Within MN15-L, Hf3VTe8 in R-3m (remark: doubtful) is found to have a mean density of states in a window of roughly ±0.4 eV centred on E$_{F}$ of 0.392 states/eV per atom and a largest on-site spin moment of 2.135 μB.
hexagonal WC (+1.5% uniaxial strain along [11-20]) was studied in r²SCAN, where its average transverse strain equals -0.339 %.
Within rSCAN, SiSn in P6$_{3}$mc, hexagonal is found to have a volume of 27.3 A^3/atom.
Na$_{2}$BaGeSSe$_{3}$ in P1, triclinic was studied in PET-OMAD-S (machine-learned potential), where its G$_{VRH}$ equals 17.68 GPa, its Young's modulus (Voigt–Reuss–Hill average) equals 43.90 GPa, its highest zone-center phonon frequency of the computed cell equals 358.9 cm-1, its total-energy difference E − E(ordered Cm) equals -4.775 meV atom⁻¹, its Hill-averaged Poisson ratio equals 0.241 and its isotropic aggregate V$_{P}$ equals 3.468 km s⁻¹.
Within HSE, hafnium boride (Hf$_{3}$B$_{2}$) in P4/mbm, tetragonal (remark: doubtful: it includes the strain energy of another functional's geometry) is found to have an E$_{form}$ of -0.44 eV per atom.
Ag4Au5Mn in P2/m was studied in HSEsol (remark: not the ground state), where its theoretical band gap equals 0.00 eV.
Within PET-OMat-S (machine-learned potential), hafnium titanium vanadium nitride (HfTiVN$_{4}$) in Cmc2$_{1}$, orthorhombic is found to have a volume of 10.1 A^3/atom.
In$_{3}$PtAu$_{2}$ intermetallic in P4/mmm, tetragonal (on the lattice of Mg3PtAu2) was studied in HSE, where its mean density of states in a window of roughly ±0.2 eV centred on E$_{F}$ equals 0.184 states/eV per atom.
Zn2SbTi3O8 in R-3m (+2% biaxial strain in the (10-10) plane, other dimensions held) was studied in HSE, where its mean density of states in a window of roughly ±0.4 eV centred on E$_{F}$ equals 0.231 states/eV per atom.
Within GGA-PBEsol, HfFe$_{2}$Al intermetallic in Fm$\bar{3}$m, cubic (+2% uniaxial strain along [110]) is found to have a magnetic moment per atom of 0.22 μB/atom.
Within GGA-PBEsol, HfTaMn$_{2}$ intermetallic in Cmmm, orthorhombic is found to have a mean density of states in a window of roughly ±0.4 eV centred on E$_{F}$ of 0.865 states/eV per atom, a spin polarization ratio near the Fermi energy of -17.41 %, a largest on-site spin moment of 0.291 μB and a total-energy difference E − E(ordered P4/mmm) of 5.650 meV atom⁻¹.
Within GGA-PBEsol, A15 SnV$_{3}$ in Pm$\bar{3}$n, cubic (-0.5% biaxial strain in the (111) plane) is found to have an energy relative to the unstrained structure of -0.016 meV atom⁻¹ and a ⟨σ$_{∥}$⟩ (tension positive) of 0.019 GPa.
strontium indium oxide (SrIn$_{2}$O$_{4}$) in Ama2, orthorhombic (+1.5% biaxial strain in the (001) plane, other dimensions held) was studied in r²SCAN, where its CBM effective mass equals 0.33 mₑ.
Pd3Si4 in C2/m was studied in GGA-PBEsol, where its mean density of states in a window of roughly ±0.2 eV centred on E$_{F}$ equals 0.308 states/eV per atom.
Sc$_{5}$In$_{4}$Sn intermetallic in P4/mmm, tetragonal was studied in OFR2 (remark: doubtful: it includes the strain energy of another functional's geometry), where its E$_{form}$ equals -0.51 eV per atom.
strontium ruthenium zinc oxide (Sr$_{2}$RuZnO$_{6}$) in C2/m, monoclinic was studied in SOGGA (remark: doubtful: it includes the strain energy of another functional's geometry), where its E$_{form}$ equals -1.90 eV per atom.